DFT (LDA) gives a freestanding sheet of rhombohedral SSb₂Se₂ [R3̄m] (layer number N = 1) an ionization energy of 5.7 eV.